First-principles data

## WMoO6 (Pmc21)
LAK results
electron effective mass: 0.83 electron masses

## CdZnAl3GaO8 (R3m)
PBEsol results
electron effective mass: 0.30 electron masses

## YSc2GaAlN5 (Cm)
PBE results
electron effective mass: 0.37 electron masses

## CsKF2 (P4/mmm)
r²SCAN results
electron effective mass: 0.49 electron masses

## alpha-germanium monoselenide, nanosheet, 3-layer
LDA results
electron effective mass: 0.17 electron masses

## BaSr2Ti2SnO9 (P3m1)
PBEsol results
electron effective mass: 1.07 electron masses

## LiSbO2 (P4mm)
rev-vdW-DF2 results
electron effective mass: 0.89 electron masses

## BaSrHfTiO6 (I-4)
LDA+U results
electron effective mass: 0.64 electron masses